DFT results

[DD-PBE0] interstitial O in amorphous InGaZnO4 of low density (4.75 g/cm³), at a site where it rests at charge 0 as a peroxide ion, with O bonded to Zn at 1.95 Å, In at 2.15 Å, and O bonded to Zn at 2.12 Å, In at 2.29 Å, In at 2.31 Å (remark: a learned potential made the glass; not checked against measurements, and a related check on crystals missed; a single hole may be bound too weakly; one site in one model): E_CBM - E(0/-) = 1.57 eV, E_CBM - E(-/2-) = 1.74 eV, E(0/-) - E_VBM = 2.66 eV, E(-/2-) - E_VBM = 2.48 eV
[r²SCAN+rVV10] Ir(111), with a quarter layer of O in fcc hollows (2×2), C atom (in C4H10AlO; bonded to 3 H and Al) of reacted AlMe2(OiPr) (split into C4H10AlO (on Ir and O) and CH3 (on O)), coverage 0.98 per nm² (remark: other products may be lower): length of the C–H bond = 1.09 Å, length of the C–Al bond = 1.95 Å, vertical distance above the highest heavy atom of the adsorbate-free surface = 2.6 Å
[HSE06] sinoite (N₂OSi₂), fluorine in an interstitial position (Fᵢ), minimum-energy geometry along the jump path (remark: not checked against measurements): relaxation volume (charge state -1, electron reservoir at the VBM) = 6.4 Å^3, V_rel (q = -1, EF = CBM) = -2.9 Å^3
[r²SCAN+rVV10] α-cristobalite SiO₂(101) surface with 4.9 single silanol groups per nm², loss peak (mostly the O-H stretch of OH bonded to Si; the higher in wavenumber of 2 such) in the infrared difference spectrum (after less before, reacting groups only, field normal to the surface, 20 cm-1 line width) of the step O-SiH2I* + H2O → O-SiH2(OH)* + HI (earlier: SiH2I2 binds at O-H and loses I as HI), in-plane cell area of 1.6 nm² (remark: such values missed their lab check in r2SCAN+rVV10; the product may have lower forms): band position (harmonic approximation) = 3838 cm^-1
[rev-vdW-DF2//r²SCAN+rVV10] a-HfO₂ with an OH site density of 6.7 sites/nm², reaction O-H* + Ru(EtCp)(dmpd) → O-Ru(dmpd)* + EtCpH (Ru(EtCp)(dmpd) = (2,4-dimethylpentadienyl)(ethylcyclopentadienyl)ruthenium), A = 1.19 nm² per cell (remark: not checked against measurements; one patch of a glass that a learned potential made): energy change of reaction from isolated reactants to adsorbed products = 0.13 eV, net reaction energy with reactants and products at infinite separation = 0.83 eV, E_des of the gaseous product = 0.70 eV
[harmonic transition-state theory on r²SCAN+rVV10//rev-vdW-DF2] reaction Ru(EtCp)(dmpd)* → Ru(EtCp)* + dmpd* on Ru(0001) precovered with 1.3 (EtCp) per nm², 1.59 nm² cell, dmpd: 2,4-dimethylpentadienyl (remark: the same calculation in rev-vdW-DF2 missed its lab check on clean surfaces' barriers; only an estimate, as no saddle converged; may be too fast, as any rise to the separated fragments isn't counted): log10 of the rate constant of the forward reaction in s⁻¹ at 200 °C = -9.8, log10 of the rate constant of the forward reaction in s⁻¹ at 300 °C = -5.7, log10 of the rate constant of the forward reaction in s⁻¹ at 400 °C = -2.7, log₁₀ of the reaction probability per gas-surface collision at 300 °C, without blocking by the layer = -10.2
[PBE0-D3(BJ)//ωB97X-D3(BJ)] ion-pair production in the gas phase (e + MoSF₄ → MoF₄⁺ + S⁻ + e) (remark: not checked against measurements): thermodynamic threshold (T = 0 K) = 11.05 eV
[a mean-field microkinetic model on rev-vdW-DF2 (worse than guessing on published processes)] thermal ALD of RhAl on Al/Rh-terminated RhAl(110) from RhCp(CO)2, then Al(N(CH3)2)3, then H2, doses: 10 Pa for 2 s then 100 Pa for 10 s then 100 Pa for 10 s, with 5 s purges (remark: this model missed its lab check; the model has no sink for the precursor's carbon, so any that stays limits growth; self-limited growth, with solid C favoured; the cycles swing, perhaps falsely, and their mean is taken): net growth per cycle (GPC) of Al at 100 °C = 0.18 atoms/nm², net growth per cycle (GPC) of Rh at 100 °C = 0.18 atoms/nm²
[LAK on r²SCAN geometries] non-crystalline In-Zn oxide of metal composition In:Zn = 1:5, Zn atom (bonded to 4 O; 3.96 Å from the defect) at an O vacancy holding two H (charge +2; as one H on metal and a hydroxyl; the missing O was bonded to 1 In and 3 Zn; nearest metals Zn at 1.9 Å, Zn at 2.2 Å, In at 2.3 Å, Zn at 2.8 Å and Zn at 3.1 Å) (remark: such values missed their lab check; a learned potential made the glass): C_Q(⁶⁷Zn) = 23.9 MHz
[ωB97M-V/C-PCM//B3LYP-D4] the aqueous cleavage of the Si-N bond of Si(OH)3-NH2 (a cluster model of silicon nitride) by acid hydrolysis with H3O⁺, 4 further explicit waters, etchant at 1 mol/L, associative path (remark: this method missed its lab check; the change with temperature is unreliable; ωB97M-V's Si-N barriers are far below those from measured etch rates): common logarithm of the transition-state theory (TST) rate per bond per second in 1 molar etchant at 80 °C = 8.7, common logarithm of the transition-state theory (TST) rate per bond per second in 1 molar etchant at 160 °C = 9.4
[HSE06] Pca21-phase ZrO₂ in which Ge fills adjacent cation planes normal to a in turn, on 12.5% of the cation sites, stress-free Zr₂₈Ge₄O₆₄ cell, monodomain, 1 = long axis, 3 = polarization direction with fluorite as the nonpolar reference (remark: not checked against measurements): elastic stiffness constant C44 = 88 GPa, elastic stiffness constant C55 = 65 GPa, elastic stiffness constant C66 = 106 GPa
[r²SCAN + T-matrix and Boltzmann transport] zincblende CSi, arsenic dopant on a silicon site (As_{Si}), q = +1, no scattering by free electrons or holes (remark: this method missed its lab check on dopants that give free carriers; the defect's scattering is probably a little low; may not be converged in the phonon mesh): concentration of defects at which the phonon thermal conductivity at room temperature falls by 10% = 5.7e+18 cm⁻³, concentration of defects at which the phonon thermal conductivity at room temperature falls by 50% = 1.2e+20 cm⁻³
[HSE06 on r²SCAN+rVV10 geometries] h-BN-like Al₀.₆₇Sc₀.₃₃N with 16.7% In substitution on the cation sublattice, layers constrained to be planar, σ = 0, single SQS configuration, Al₂₄Sc₁₆In₈N₄₈ (remark: this method missed its lab check): calculated electronic band gap (counting any defect levels) = 3.00 eV
[r²SCAN+rVV10] F₂/Si(111):H, with each top-layer Si bonded to a single H, coverage 0.87 per nm², reacted: split into 2 × F (on Si), 1 F-F bond opened: adsorbate-induced shift of the vacuum level = 0.31 eV
[r²SCAN+rVV10] Gd/Ta co-doped tetragonal ZrO₂ (P42/nmc) with 6.25% Gd and 6.25% Ta on the cation sites, σ = 0, single SQS configuration, Zr₂₈Gd₂Ta₂O₆₄: mean Born charge of gadolinium = 4.09 e, mean Born charge of zirconium = 5.45 e, mean Born charge of tantalum = 6.16 e, mean Born charge of oxygen = -2.71 e
[transition-state theory on rev-vdW-DF2//r²SCAN+rVV10] hydroxylated α-Al2O3(0001), with 15.3 bridging OH per nm², reaction O-H* + Si2Cl6 → O-Si(SiCl3)Cl2* + HCl (first ligand exchange; SiCl3 = trichlorosilyl), 1.37 nm² cell (remark: r2SCAN+rVV10 missed its lab check on barriers; a more strongly bound state lies off this path): log10 of the rate constant in s⁻¹ from the adsorbed state at 100 °C = 2.9, log10 of the rate constant in s⁻¹ from the adsorbed state at 200 °C = 4.9, log10 of the rate constant in s⁻¹ from the adsorbed state at 300 °C = 6.2, log10 of the rate constant in s⁻¹ from the adsorbed state at 400 °C = 7.1